Computed values

SrPtIn (P213) by LDA => calculated energy gap 0.0 eV
La2C2O, (010) surface slab, film thickness ~9 Å, plane indexed on the ordered lattice by GGA-PBEsol => calculated energy gap 0.0 eV
Mg3AuZn2 (P4/mmm), (110)-oriented surface, film thickness 4.7 Å by HSE => calculated energy gap 0.0 eV
Sn2PtS6 (C2/m) by rev-vdW-DF2 => calculated energy gap 1.0 eV